Relaxed structures from a DFT study of a Si vacancy near the interface of Al2O3 on Si(001)

They can include metastable forms and reference structures, such as a clean host or a free molecule. Learned potentials proposed many of the starting structures, and made any amorphous part.

A periodic cell (Al108H8O186Si207, charge -1, net moment 1 μB), relaxed in HSE06:
509
Lattice="10.8885 10.8885 0 -10.8885 10.8885 0 0.0498 0.3116 31.9149" pbc="T T T"
O 1.391 4.191 0.115
O 3.987 7.069 0.144
O 1.386 15.08 0.116
O -6.9 7.068 0.162
Si -4.915 10.406 0.526
Si 5.975 10.402 0.521
Si -2.538 2.569 0.565
Si 0.198 5.268 0.566
Si -5.817 5.902 0.561
Si 5.069 5.904 0.55
Si -2.543 13.457 0.563
Si 0.191 16.154 0.569
Si -0.215 0.451 0.697
Si -3.188 8.745 0.695
Si 7.7 8.744 0.688
Si -0.218 11.335 0.694
Si 2.513 3.153 0.763
Si -7.894 8.223 0.768
Si 2.996 8.225 0.754
Si 2.51 14.039 0.756
Si 1.344 6.933 1.847
Si -1.367 4.152 1.916
Si -4.127 6.954 1.886
Si 6.756 6.956 1.877
Si -1.418 9.693 1.91
Si 9.465 9.695 1.904
Si -4.04 12.208 1.862
Si 6.845 12.205 1.853
Si -1.372 15.036 1.92
Si 1.336 17.816 1.852
Si 1.384 1.529 2.029
Si 4.075 4.322 2.007
Si -6.611 9.649 2.042
Si 4.274 9.649 2.028
Si 1.386 12.41 2.022
Si 4.074 15.2 2.006
Si -2.726 5.571 3.214
Si 0.003 8.298 3.213
Si -5.403 13.707 3.184
Si 5.483 13.694 3.182
Si -2.735 16.462 3.209
Si -0.013 19.184 3.209
Si 2.678 5.637 3.349
Si -8.085 11.016 3.287
Si 2.808 11.009 3.28
Si 2.671 16.511 3.345
Si -0.041 2.844 3.377
Si -5.377 8.244 3.427
Si 5.499 8.246 3.414
Si -2.706 11.01 3.382
Si 8.169 11.007 3.377
Si -0.038 13.723 3.371
Si -4.073 4.182 4.581
Si -1.358 6.938 4.604
Si -9.52 9.647 4.592
Si 1.39 9.642 4.603
Si -6.764 12.41 4.638
Si 4.124 12.393 4.64
Si -4.076 15.086 4.591
Si -1.381 17.831 4.604
Si -1.373 1.479 4.725
Si 1.351 4.232 4.688
Si -6.828 6.927 4.708
Si 4.066 6.939 4.721
Si 6.841 9.623 4.743
Si -1.354 12.363 4.737
Si 1.351 15.1 4.689
Si -4.017 9.619 4.751
Si 0.008 0.09 6.008
Si -2.749 2.856 6.03
Si 2.736 2.858 6.015
Si -5.446 5.519 5.981
Si 5.45 5.544 6.006
Si -0.005 5.599 6.027
Si -8.184 8.312 6.013
Si 2.716 8.313 6.046
Si -5.423 11.026 6.021
Si 0.05 10.983 6.021
Si 5.447 11.013 6.046
Si 2.737 13.718 6.02
Si -2.731 13.761 6.02
Si -0.014 16.482 6.001
Si -2.646 8.261 6.076
Si 8.19 8.26 6.067
Si -4.091 6.893 7.343
Si 1.366 1.464 7.35
Si -1.371 4.218 7.366
Si 4.093 4.214 7.386
Si 1.376 6.942 7.412
Si 6.787 6.912 7.407
Si -1.258 9.626 7.428
Si 9.531 9.649 7.405
Si -6.811 9.663 7.362
Si 4.075 9.654 7.421
Si 1.397 12.333 7.405
Si -4.061 12.38 7.388
Si 6.803 12.371 7.415
Si -1.358 15.115 7.372
Si 4.103 15.064 7.375
Si 1.356 17.835 7.37
Si -0.022 2.81 8.705
Si -2.745 5.558 8.718
Si -5.435 8.288 8.7
Si -8.171 11.005 8.727
Si -2.661 11.009 8.723
Si -5.434 13.745 8.73
Si 0.012 13.731 8.714
Si -2.709 16.46 8.746
Si 2.752 16.462 8.696
Si 0.009 19.191 8.743
Si 2.747 5.579 8.773
Si 0.102 8.302 8.847
Si 5.424 8.283 8.8
Si 2.737 10.982 8.826
Si 8.127 10.974 8.792
Si 5.426 13.708 8.777
Si 1.338 4.178 10.043
Si -1.403 6.957 10.04
Si 1.384 15.111 10.041
Si -6.773 6.919 10.078
Si -9.527 9.652 10.109
Si -4.054 9.653 10.051
Si -6.807 12.376 10.05
Si -1.312 12.358 10.115
Si 9.509 12.351 10.116
Si -4.048 15.078 10.091
Si 6.811 15.074 10.095
Si -1.377 17.866 10.09
Si 4.096 6.916 10.215
Si 6.697 9.684 10.215
Si 4.112 12.321 10.167
Si 1.482 9.611 10.315
Si -0.161 5.471 11.311
Si 2.702 2.817 11.401
Si -8.14 8.28 11.427
Si -5.393 11.061 11.377
Si 2.71 13.729 11.404
Si 0.032 16.5 11.368
Si -5.376 5.589 11.459
Si -2.715 8.311 11.453
Si 8.147 8.313 11.486
Si 0.041 11.023 11.535
Si 10.878 10.994 11.493
Si 8.063 13.636 11.479
Si -2.708 13.713 11.454
Si -5.342 16.444 11.488
Si 5.191 10.867 11.695
Si 2.755 8.124 11.778
Si -1.471 4.187 12.723
Si 1.124 6.752 12.707
Si -6.721 9.674 12.679
Si -6.776 15.048 12.694
Si 4.148 15.039 12.707
Si -1.291 15.114 12.689
Si 1.369 1.483 12.819
Si -4.088 12.378 12.847
Si 1.377 17.807 12.783
Si -4.01 6.948 12.865
Si -1.405 9.683 12.854
Si 9.491 9.653 12.878
Si 6.703 12.265 12.865
Si 1.47 12.358 12.861
Si -3.917 17.739 12.9
Si 3.083 10.89 13.843
Si 2.73 5.538 13.92
Si 2.825 16.402 14.006
Si -0.081 2.91 14.053
Si 3.533 7.768 14.144
Si -0.049 8.264 14.137
Si -5.372 8.421 14.112
Si -8.042 10.979 14.069
Si -0.004 13.796 14.057
Si -2.639 5.556 14.242
Si 5.433 13.737 14.202
Si -5.466 13.776 14.176
Si -2.52 16.365 14.218
Si -0.005 19.148 14.167
Si 8.111 10.998 14.295
Si -2.761 11.051 14.28
Si 5.771 7.88 14.626
Si 1.39 9.837 15.182
Si 1.425 4.177 15.321
Si -6.741 6.963 15.261
Si -9.452 9.654 15.373
Si 1.468 15.063 15.36
Si -1.419 1.627 15.524
Si 4.083 12.295 15.512
Si -1.449 12.611 15.501
Si -4.085 15.144 15.52
Si -6.801 12.368 15.552
Si 6.81 15.081 15.554
Si -1.312 6.955 15.676
Si -4.13 9.693 15.717
Si -1.249 17.792 15.677
Si 6.827 9.637 15.808
Si 2.584 8.281 16.342
Si 0.454 0.593 16.4
Si 5.889 6.257 16.354
Si 0.401 11.558 16.35
Si 2.135 2.287 16.539
Si 2.165 13.142 16.535
Si 2.68 19.013 16.623
Si 0.542 5.828 16.673
Si -5.209 5.906 16.66
Si 0.553 16.672 16.761
O 1.668 7.013 16.857
Si -2.93 8.103 17.027
Si 7.942 13.607 17.047
Si -2.978 13.672 17.028
H 4.614 6.049 17.086
Si -5.296 11.339 17.08
Si 5.589 11.303 17.085
Si -2.784 18.987 17.101
O 1.593 17.889 17.179
O -4.058 6.92 17.305
O -3.874 17.754 17.436
O 3.629 8.63 17.522
O -3.938 12.307 17.496
O 6.961 12.26 17.517
O -7.289 8.714 17.799
H 0.164 11.127 17.763
H -10.72 11.2 17.838
H 4.882 16.268 17.785
O 2.156 2.375 18.203
O 0.507 5.135 18.164
O 2.209 13.233 18.205
O 0.456 15.92 18.216
O -2.376 8.762 18.389
O -2.607 3.339 18.475
O -2.598 14.257 18.458
O -2.203 19.615 18.456
O -5.682 11.28 18.721
O 5.18 11.261 18.719
Al 1.055 3.643 19.213
Al 3.731 8.303 19.245
O 1.57 10.029 19.229
Al 1.637 11.747 19.245
Al 1.104 14.507 19.231
O -9.377 10.04 19.302
Al -9.285 11.754 19.266
Al -3.859 11.804 19.388
Al 7.023 11.761 19.404
O 5.436 7.671 19.468
Al -7.15 8.279 19.456
O 2.484 4.662 19.604
O -5.454 7.619 19.636
O -2.102 11.516 19.588
O 8.783 11.492 19.633
O 2.542 15.555 19.585
O 0.34 2.066 19.677
Al 1.169 6.057 19.717
O 0.365 12.935 19.66
O -5.498 15.651 19.668
Al 1.191 16.93 19.746
O 2.26 7.493 19.842
O 5.46 15.587 19.838
O -2.945 5.621 19.861
Al -2.228 9.652 19.914
O -2.95 16.514 19.853
Al -4.618 17.091 19.856
Al -4.602 6.167 20.047
Al 8.671 9.637 19.967
O 2.269 18.364 20.011
Al -3.267 3.778 20.136
O -0.17 7.223 20.107
Al -3.229 14.688 20.121
O -0.163 18.083 20.113
Al 0.896 8.792 20.304
O 6.907 10.135 20.283
O -3.964 10.192 20.312
O -4.3 13.219 20.288
O 6.586 13.173 20.312
Al -6.447 11.123 20.389
Al 4.431 11.084 20.392
Al 0.876 19.668 20.361
Al 3.932 4.456 20.512
O 0.239 4.691 20.52
O 2.898 11.947 20.493
O -7.985 11.974 20.473
Al -1.051 1.608 20.63
O 4.254 9.382 20.594
Al -1.038 12.497 20.605
Al 3.939 15.313 20.574
O 0.336 15.548 20.583
Al -1.744 6.642 20.698
O -6.593 9.431 20.681
Al -1.752 17.536 20.686
O -0.682 9.653 20.758
O -0.688 20.52 20.832
Al 5.984 8.687 20.927
Al -4.858 8.754 20.952
O -2.79 8.125 21.073
O -1.802 14.03 21.138
O -2.766 19.004 21.088
O -1.819 3.136 21.157
O 4.152 13.918 21.628
O -6.729 13.959 21.588
O 6.081 6.68 21.652
O -4.743 6.596 21.801
O -5.654 11.646 21.897
O 5.224 11.606 21.902
O -0.264 0.939 22.047
O 3.419 5.518 21.952
O -0.269 11.824 22.029
Al -8.053 12.824 22.024
Al -5.022 13.409 22.03
O -3.947 14.971 22.01
O 3.439 16.377 22.009
Al -0.447 4.44 22.109
O 1.395 9.194 22.076
Al 2.837 12.78 22.051
Al 5.865 13.376 22.052
O 6.941 14.935 22.055
Al -0.428 15.339 22.134
O 1.405 20.09 22.123
O -1.79 5.703 22.23
O -1.783 16.585 22.213
O 1.544 3.138 22.348
O 1.56 13.989 22.398
Al -0.222 10.034 22.484
Al -0.204 20.93 22.525
Al 4.671 6.494 22.668
O 6.199 9.141 22.701
O -4.664 9.151 22.719
Al -6.202 6.461 22.755
Al 2.195 4.668 22.931
Al 8.234 8.449 22.87
Al -2.677 8.453 22.875
Al -4.21 10.949 22.882
Al 6.662 10.919 22.894
O 7.368 12.549 22.9
O -3.514 12.578 22.876
Al -2.544 14.022 22.932
Al -2.553 3.113 22.956
O 0.734 5.617 23.008
Al 2.199 15.528 22.974
Al -3.643 5.574 23.087
Al -3.64 16.475 23.05
O 0.745 16.493 23.056
O 3.983 7.965 23.237
O -0.885 8.313 23.155
O -2.535 10.226 23.244
O -0.871 19.198 23.201
O -6.878 7.958 23.262
O 8.343 10.211 23.257
O -8.699 11.808 23.299
O 2.187 11.754 23.311
O -0.801 3.181 23.42
Al -8.435 8.753 23.411
Al 2.428 8.76 23.39
O -0.802 14.065 23.417
Al 0.458 1.837 23.481
Al 0.45 12.703 23.483
Al 0.016 6.986 23.914
O -5.583 13.644 23.94
O -5.383 16.472 23.895
Al 0.042 17.88 23.948
O -3.236 18.043 23.922
O -3.22 7.156 23.95
O 5.3 13.613 23.97
O 5.509 16.454 23.996
O -0.12 10.81 24.224
O -0.119 21.701 24.247
O -2.914 4.346 24.298
Al -5.889 9.191 24.263
Al 4.985 9.166 24.253
O -2.916 15.251 24.272
O 3.001 4.173 24.405
O 3.004 15.041 24.448
O -5.144 10.845 24.471
O 5.723 10.818 24.481
O 1.464 7.834 24.552
O 1.495 18.719 24.582
O 3.192 9.73 24.723
O -7.67 9.772 24.693
Al -6.12 15.127 24.66
Al 4.772 15.089 24.707
Al -1.735 10.474 24.822
Al 9.15 10.465 24.828
Al -8.732 11.337 25.054
Al 2.14 11.319 25.068
Al -5.79 12.333 25.059
Al 5.085 12.302 25.085
O 1.067 2.07 25.266
O -0.604 6.138 25.334
O 1.058 12.944 25.27
O -0.606 17.03 25.352
Al -1.996 5.06 25.579
Al -3.476 7.682 25.637
Al 7.409 7.676 25.62
O -5.163 8.307 25.64
O 5.721 8.285 25.626
O -7.423 12.471 25.648
Al -1.999 15.946 25.57
O -2.313 9.039 25.687
O 8.574 9.027 25.688
O 3.451 12.444 25.668
Al 2.361 3.154 25.816
Al 2.349 14.019 25.84
Al 2.018 8.444 26.168
O -2.336 11.474 26.179
O 8.541 11.461 26.185
Al 2.016 19.324 26.205
O -3.139 6.103 26.432
O -9.416 10.226 26.441
O 1.447 10.225 26.44
O -6.364 15.244 26.444
O -3.144 16.989 26.421
O -4.997 12.902 26.548
O 4.525 15.227 26.485
O 1.873 4.882 26.594
O 5.88 12.883 26.57
O 1.867 15.764 26.62
O 3.485 7.437 26.738
O -1.005 4.22 26.803
O -1.014 15.104 26.802
O 3.488 18.321 26.756
Al 0.295 5.745 26.903
Al 0.286 16.629 26.92
Al 3.432 5.707 27.045
Al 3.432 16.587 27.062
O 0.815 7.519 27.16
Al -3.526 12.248 27.177
Al 7.363 12.245 27.189
O 0.811 18.404 27.181
Al -2.646 9.758 27.343
Al 8.241 9.754 27.341
Al -5.673 8.115 27.417
Al 5.211 8.115 27.405
O -3.623 8.286 27.659
O 7.259 8.286 27.654
O -8.092 13.763 27.698
Al -6.132 13.759 27.665
O 2.785 13.752 27.71
Al 4.754 13.751 27.691
Al -10.449 10.855 27.754
Al 0.429 10.859 27.757
O -0.94 9.726 27.938
O -0.935 20.615 27.929
Al -1.199 2.979 27.992
Al -1.209 13.867 27.995
O 5.672 6.541 28.25
Al -3.251 6.587 28.159
O -3.821 10.881 28.221
O 7.071 10.878 28.233
O -2.918 13.528 28.172
O 7.979 13.531 28.171
Al -3.258 17.476 28.15
O -0.25 1.521 28.326
O -5.212 6.541 28.261
O -0.259 12.411 28.331
O -6.176 9.419 28.39
O 4.709 9.423 28.372
O -1.438 6.894 28.534
Al -0.232 8.137 28.458
O -1.446 17.784 28.537
Al -0.241 19.028 28.472
O 0.521 5.234 28.669
O 0.509 16.119 28.682
Al 1.926 4.203 28.766
O 3.345 5.276 28.815
O -6.424 12.243 28.78
O 4.455 12.241 28.8
Al 1.918 15.09 28.772
O 3.344 16.158 28.833
Al -8.153 12.443 28.941
O -5.263 14.673 28.944
O -9.066 10.957 28.953
O 1.813 10.955 28.951
Al 2.726 12.439 28.956
O 5.631 14.669 28.962
Al -5.414 10.746 29.14
Al 5.471 10.741 29.138
O -2.906 5.224 29.284
O -2.917 16.112 29.278
Al 5.019 5.404 29.412
Al 5.022 16.289 29.423
Al -3.582 14.523 29.532
Al 7.315 14.524 29.534
Al -1.055 5.413 29.62
Al -1.069 16.3 29.627
O -0.974 3.511 29.678
O -0.988 14.399 29.682
O 1.668 2.727 29.837
O 1.655 13.614 29.846
O 0.569 8.616 29.852
O 0.564 19.517 29.86
Al -0.002 2.093 30.173
Al -0.015 12.98 30.177
Al -9.479 9.962 30.398
Al 1.401 9.957 30.392
O -5.191 10.89 30.865
O 5.694 10.879 30.861
O 0.404 11.347 31.048
O -5.393 16.454 31.041
O -10.471 11.355 31.052
O 5.501 16.459 31.05
O -0.595 5.99 31.184
H -2.719 8.671 31.23
H 8.169 8.668 31.223
O -3.357 14.055 31.162
O 7.54 14.055 31.162
O -0.606 16.877 31.189
O 2.575 9.592 31.547
O -8.312 9.588 31.558
H -7.549 13.698 31.59
H 3.336 13.701 31.58
O -1.111 1.993 31.899
O -1.116 12.879 31.899
